PBEsol on r2SCAN geometries run on hexagonal CW [P-6m2, hexagonal], vacancy-mediated Au diffusion, on W's site, paired with a vacancy of W (remark: the same calculation in r2SCAN missed its lab check) finished: diffusion activation energy at constant vacancy concentration = 3.04 eV
HSE06 run on tetragonal Al2AsSb [P-4m2, tetragonal], Cl interstitial, an ordered alloy (remark: a lower state may be missing; spin-orbit coupling matters here, and is left out; this method missed its lab check) finished: transition level ε(-/+) measured from the VBM = 0.54 eV, transition level ε(-/+) measured down from the CBM = 0.80 eV
r2SCAN+rVV10 run on Mo(110), with half a layer of O in threefold hollows (2×1), band of the antisymmetric C-H stretch of CH3 bonded to Si (6 modes per cell) at the reacting site after the step SiMe3(NMe2) → SiMe3* + NMe2*, 1.1 nm² cell (remark: such values missed their lab check in r2SCAN+rVV10; the product may have lower forms) finished: harmonic wave number of the lowest-energy mode in the band = 3069 cm^-1, highest harmonic normal-mode frequency within the band = 3131 cm^-1
RPBE ΔSCF on r2SCAN+rVV10 geometries run on clean TiN(100) slab, surface Ti atom (bonded to 5 N and H; 0.2 Å below the adsorbate-free surface's top heavy atom) beside the adsorbed product of the step Ta(NtBu)(NEt2)3 → Ta(NtBu)(NEt2)2* + NEt2*, coverage 0.86 per nm² (remark: its lab check passed, but had no case like this; its calibration, in a metal, may not carry over; the product may have lower forms) finished: Ti 2p3/2 binding energy (referenced to the Fermi level, calibrated to one measured line) = 454.71 eV
r2SCAN run on amorphous gallium-zinc oxide (1:1 Ga:Zn), O atom (bonded to 1 Ga and 3 Zn; 3.98 Å from the defect) at interstitial H (charge -1; as a hydroxyl; nearest metals Ga at 2.5 Å, Ga at 2.6 Å, Zn at 2.6 Å, Zn at 2.9 Å and Zn at 3.4 Å) (remark: not checked against measurements; a learned potential made the glass; metals trap two of the electrons; includes a lasting rearrangement of the glass; without the cell's charged background, about 0.2 eV higher per unit of positive charge; with the core hole its sign may differ) finished: initial-state O 1s core-level binding energy shift relative to the O average in the defect-free film = 0.19 eV, O 1s binding energy shift in the initial-state approximation, relative to the same atom without the defect = 0.12 eV
rev-vdW-DF2//r2SCAN+rVV10 run on clean Si(001)-2×1, strained by −1.5% in its plane, neutral Bi atom on Si's site, 2.29 nm² cell (remark: r2SCAN+rVV10 missed its lab check; may include the trapping of the dopant's carrier; the reference's carrier lies at the surface, so it depends on that one's depth) finished: segregation energy from the ninth to the sixth atomic layer, negative if favourable = -0.13 eV
harmonic transition-state theory on rev-vdW-DF2 run on the reaction Ni(CH2CHCH2)(Cp)* → Ni(CH2CHCH)(Cp)* + H* on Ni/Si-terminated NiSi(111) precovered with 4.3 I per nm², 1.16 nm² cell (remark: this method missed its lab check on clean surfaces' barriers; the layer rearranges into a higher form than its reference, and a lower one may exist; any barrier to entering the layer is left out; may be too fast, as any rise to the separated fragments isn't counted) finished: log10 of the reactive sticking coefficient at 300 °C, neglecting site blocking by the layer = -6.0
RPBE on rescaled r2SCAN geometries run on single C atom inserted into amorphous Ta50Si20N30, mean over cells, without zero-point energy (remark: not checked against measurements; a cell of the glass isn't fully settled; the settled glass's own saddles weren't calculated, which makes the barrier unsure; for H in metallic glasses such barriers are mostly above the measured ones; a learned potential made the glass) finished: permeation barrier per C atom with respect to diamond = 2.02 eV
r2SCAN+rVV10 run on amorphous phase of As2Se3, reaction Se-Se + H2 → Se-H + H-Se of one molecule with one Se-Se bond, at one 2.37 Å bond picked as typical, with the attacked Se bonded to 1 Se and 1 As, and the leaving Se to 1 Se and 1 As at an angle of 101° to the bond (remark: a learned potential made the glass; other bonds change too) finished: transition-state ΔZPE with respect to the free molecule and the bare glass = 0.08 eV
r2SCAN run on Co_W at the (112)[1-10] symmetric tilt grain boundary in C11b WSi2, one solute atom per 0.82 nm² (remark: not checked against measurements) finished: change in ideal work of separation per segregant atom, Rice-Wang thermodynamic model, segregant at its most favourable site on either fracture surface (negative if embrittling) = -1.30 eV, ΔW_sep (solute at its lowest-energy fracture-surface site) = -0.25 J m-2, surface binding energy of the solute with respect to a substitutional site in bulk WSi2, most stable site on either fracture surface, negative for binding = -1.83 eV
r2SCAN run on amorphous mixed oxide of indium, gallium and zinc in the atomic proportions 3:1:1, O atom (bonded to 4 In; 3.61 Å from the defect) at an O vacancy (charge +2; the missing O was bonded to 4 In; nearest metals In at 2.2 Å, In at 2.5 Å, In at 2.6 Å, In at 2.7 Å and In at 3.1 Å) (remark: such values missed their lab check; a learned potential made the glass) finished: ¹⁷O C_Q = -4.14 MHz, EFG asymmetry parameter η = 0.52
r2SCAN run on cubic AlOs [Pm-3m, cubic], vacancy-mediated Fe diffusion, on Os's site, paired with a vacancy of Os finished: Q_Bader(Fe), lowest-energy state = -0.13 e, magnetic moment of the iron atom in the minimum-energy configuration = 2.72 Bohr magnetons, relaxation volume Ω_rel of the lowest-energy state = -0.9 Å3, minimum Fe-Al distance in the ground state = 2.61 Å, minimum Fe-Os distance in the ground state = 2.79 Å
PBEsol run on layered hexagonal AlN alloyed with Y (33.3% of the cation sublattice), flat layers imposed, clamped to the wurtzite phase's (0001) plane at +1% biaxial strain, one quasi-random Al32Y16N48 cell (remark: not checked against measurements) finished: total energy relative to the wurtzite-structure film = 244.8 meV per formula unit
optB88-vdW//rev-vdW-DF2 run on AlCl3 on Al-terminated ZrAl3(110) with the ZrAl₃-type (D0₂₃) structure (remark: the same calculation in rev-vdW-DF2 missed its lab check on binding energies) finished: harmonic Gibbs free energy of adsorption at 10 Pa and 200 °C = -0.94 eV, harmonic Gibbs free energy of adsorption at 10 Pa and 300 °C = -0.69 eV, harmonic Gibbs free energy of adsorption at 10 Pa and 400 °C = -0.45 eV
PBEsol run on hexagonal Ge3N4 [P63/m, hexagonal], β-Si3N4-type structure, in shear on (0001) along [-12-10], other stresses relaxed (remark: not checked against measurements) finished: engineering shear strain γ at the ideal shear strength = 22.8 %
HSE06 on r2SCAN+rVV10 geometries run on polar orthorhombic (Pca21) Hf0.5Zr0.5O2 with Ca on 3.12% of the cation sites and Ta on 6.25% of the cation sites, stress-free, one quasi-random Zr15Hf14Ta2CaO64 cell, uniform polarization reversal with the polar and spacer layers swapping roles (remark: another path to the same state is lower) finished: calculated band gap (at the transition state) = 5.80 eV
r2SCAN-D4/SMD//B3LYP-D4 run on the aqueous cleavage of the Si-H bond of SiH(OH)2-H by water, 3 further explicit waters, in pure water, associative path (remark: this method missed its lab check; in ωB97M-V/SMD it lies below a neighboring minimum, so is no barrier from that side) finished: G_rel of the Si–O bond-forming, H-transfer transition state TS1 (25 °C, zero at separated reactants) = 63.3 kJ mol⁻¹
PBEsol run on Sb_4 supported on the 0.5 ML (2×1) phase of O chemisorbed in the threefold hollows of W(110), lowest form found, unreacted with the surface (remark: the same calculation in r2SCAN+rVV10 missed its lab check; a larger cell may hold a lower, longer shape; the flat form isn't level) finished: island binding energy per atom with respect to well-separated adatoms (> 0 if bound) = -0.36 eV, energy to remove one atom from the cluster as an isolated adatom = -1.35 eV, average binding energy per atom of the supported cluster, free-atom reference (positive = bound) = 3.34 eV, splitting energy into 2-atom + 2-atom adsorbed clusters = -1.27 eV
r2SCAN+rVV10 run on Ru(0001) (clean), band of the symmetric Ru-O stretch of O bonded to two Ru (one mode per cell) at the reacting site after the step RuO4 → RuO3* + O*, 1.0 nm² cell (remark: the product may have lower forms) finished: average length of the bonds undergoing the stretching vibration = 1.870 Å, Cartesian interatomic force constant along the bond = 14.6 eV/Å²
PBEsol run on clean Si(001)-2×1, band of the symmetric Si-Cl stretch of Cl bonded to Si (one mode per cell) at the reacting site after the step SiH2Cl2(g) → SiHCl2* + H* (at the two atoms of one dimer (bare Si and bare C)), 2.4 nm² cell (remark: the product may have lower forms) finished: harm. freq. = 494 cm^-1
HSE06-D3(BJ)//r2SCAN+rVV10 run on chlorinated monoclinic HfO2(-111), with 9.2 Cl per nm², ligand transfer Cl* + H(Me2amd) → Me2amd* + HCl (Me2amd = N,N'-dimethylacetamidinate), which hands Me2amd to a top Hf atom (originally bonded to 4 O and 3 Cl), 1.31 nm² cell (remark: not checked against measurements; a far lower form of the product probably exists; a surface atom is also pulled from its site; includes the strain of a crowded layer; the product has a lower form) finished: overall reaction energy, separated reactants to separated products = 1.58 eV
r2SCAN run on single N atom inserted into amorphous Ta50N32O18, in one cell, at the most stable site, with nearby atoms Ta 2.12, Ta 2.16, Ta 2.17, Ta 2.23, Ta 2.35 Å away (remark: a most stable site has a host atom moved to another place, and a lower one may have been missed; a learned potential made the glass) finished: N Bader charge = -1.70 e, approximate partial volume of N = 5.6 Å3, maximum host-atom displacement d_max (found for nitrogen) = 1.89 Å
BEEF-vdW on rescaled rev-vdW-DF2 geometries run on outward diffusive transport of hydrogen at the stepped (211)-oriented Rh surface, the most weakly bound atom of an adsorbed layer of 15.5 H atoms/nm² (11 per cell), with the others left on the surface, from its most stable site up to 2.15 Å deep to that on the surface (remark: not checked against measurements) finished: Ea (overall, without ZPE) = 0.13 eV
LAK on r2SCAN geometries run on amorphous mixed oxide of indium, gallium and zinc in the atomic proportions 1:1:2, Zn atom (bonded to 4 O; 3.92 Å from the defect) at an O vacancy (charge +2; the missing O was bonded to 1 In, 1 Ga and 1 Zn; nearest metals In at 2.2 Å, Ga at 2.3 Å, Zn at 2.4 Å, Zn at 3.2 Å and Zn at 3.3 Å) (remark: such values missed their lab check; a learned potential made the glass) finished: zinc-67 quadrupolar coupling C_Q = 8.4 MHz
PBEsol run on GaInSSe2 monolayer (α-In2Se3 type, Se-Ga-S-In-Se bottom to top), the polar form is the one with its fourfold metal below, in the reversed form with its fourfold metal above, on the polar form's lattice (remark: not checked against measurements) finished: energy relative to the polar form = 482.00 meV per 5-atom cell, electrostatic potential difference (top vacuum minus bottom vacuum) = 1.164 V
PBE0-D3(BJ)//ωB97X-D3(BJ) run on the gas-phase dissociative ionization e⁻ + ScCl2(NHtBu) → ScCl2⁺ + NHtBu + 2 e⁻ (remark: not checked against measurements) finished: 0 K thermochemical threshold energy = 11.18 eV
r2SCAN run on amorphous In-Zn oxide (In:Zn = 2:1), Zn atom (bonded to 4 O; 3.68 Å from the defect) at an O vacancy (charge 0; the missing O was bonded to 4 In; nearest metals In at 1.7 Å, In at 2.4 Å, In at 2.5 Å, In at 2.8 Å and Zn at 3.7 Å) (remark: not checked against measurements; a learned potential made the glass; includes a lasting rearrangement of the glass; with the core hole its sign may differ) finished: initial-state Zn 1s core-level binding energy shift relative to the Zn average in the defect-free film = 0.19 eV, Zn 1s binding energy shift in the initial-state approximation, relative to the same atom without the defect = 0.29 eV
HISS + transition-state theory with r2SCAN prefactors run on V_O defect in amorphous In-Ga-Zn oxide, In/Ga/Zn = 3/1/2, 168-atom sample no. 7 (remark: a learned potential made the glass; not checked against measurements) finished: log10 of the defect diffusion coefficient in cm²/s for charge state +2 at 100 °C = -26.9
ωB97X-D3(BJ) run on gaseous Nb(O)HEt2⁺, doublet, rearranged, cation of: diethylhydridooxoniobium finished: Hirshfeld atomic charge of Nb = 0.81 e, Hirshfeld atomic charge of O = -0.32 e, Nb Hirshfeld spin population = 0.86, O Hirshfeld spin population = -0.02
r2SCAN run on NbSi2 [P6222], Zn on Nb's site finished: Bader charge on Zn = 0.41 e, magnetic moment on the Zn atom = 0 Bohr magnetons, relaxation volume = 0.2 Å3, shortest Zn-Si interatomic distance = 2.61 Å, shortest Zn-Nb interatomic distance = 3.22 Å
r2SCAN run on cubic AlAs [F-43m, cubic], Fe on Al's site at the As core of the 30° Shockley partial, Burgers vector 1/6⟨112⟩, line along ⟨110⟩, glide plane (111), core structure: glide set, with its core atoms paired along the line, one defect per 16.1 Å of line (remark: this method missed its lab check in Si) finished: defect–dislocation interaction energy at defect charge q = 0, with attraction counted as positive = 0.06 eV
r2SCAN ΔSCF on HSE06 geometries run on SiO2 on Si0.5Ge0.5(001) strained to Si, Si atom (bonded to 4 O at 1.53 to 1.69 Å; 1.5 Å from the defect's centre; 4.0 Å into the amorphous SiO2 from the interface) at an O dangling bond (backed by one Si) (charge -1; 5.5 Å into the amorphous SiO2 from the interface) in a stack (remark: atoms' shifts narrowly missed their lab check; one small model of the interface; the alloy is an ordered stand-in; the frozen core made Si's shifts 12% too large in test molecules; includes this model's interface dipole) finished: Si 2p binding energy shift referenced to the average in the interior of defect-free Si0.5Ge0.5 = 1.18 eV